RuCuZn2 in Fm-3m / DFT-r2SCAN / mean density of states in a window of roughly ±0.2 eV centred on EF 0.286 states/eV per atom / ⟨vF⟩ 6.388 10⁵ m/s
TiCu2 in Fd-3m, V substituting for Ti, 1 in 8 / DFT-HSE06 (remark: doubtful) / net spin magnetic moment per cell 20.07 μB
Cs1 F3 Ni1 in R3m, point defect Sb(Ni) (site 1 of 2), 1 in 6 / r²SCAN+rVV10 (remark: doubtful: the moment doesn't fit the electron count, so bands are partly filled on this k-mesh) / net spin magnetic moment per cell 1.998 μB / maximum spin magnetic moment on a single atom 1.734 μB
Ag2 In2 Sn1(100) surface in P4/mbm, 4.1 Å film / DFT-PBEsol (remark: doubtful) / mean density of states in a window of roughly ±0.2 eV centred on EF 0.565 states/eV per atom
Au3 La2 Rh1 Zn4 in P-4m2, neutral point defect V(Au) (5-fold site), 30-atom cell / v2-sregTM / mean density of states in a window of roughly ±0.4 eV centred on EF 0.623 states/eV per atom
Ca1 Ni1 P2 Pd1, (100) slab, about 8 Å thick / WC / mean density of states in a window of roughly ±0.2 eV centred on EF 0.410 states/eV per atom
C1 Ge5 Si6 in P1, neutral point defect V(Ge) (site 3 of 3), 36-atom cell, from the pure elements / optB88-vdW (remark: doubtful: it includes the strain energy of another functional's geometry) / energy of formation 1.7 eV
Ge1 In1 Zr4 in P4/mcc / DFT-HSE06 / formation energy per atom -0.5 eV per atom
Co2 Fe3 Mn2(110) surface in C2/m, 3.8 Å film / DFT-HSE06 / net magnetic moment μ 3.2 Bohr magnetons per atom
Au1 Bi1 Sr2, (110) slab, about 8 Å thick, with As for the outermost Bi / DFT-PBEsol / computed band-gap energy 0.2 eV
Ni2 S3 Ta1 in P21/m, 2D sheet, 2 layers / rev-vdW-DF2 / mean density of states in a window of roughly ±0.2 eV centred on EF 0.711 states/eV per atom
As1 P1 S3 Sb4 Te1 in Cm / r²SCAN+D3(BJ) / mh* (harmonic average over directions) 0.207 m0 / alloy formation enthalpy from the Cm parent compounds Sb4As2TeS3 and Sb4P2TeS3 5.750 meV/atom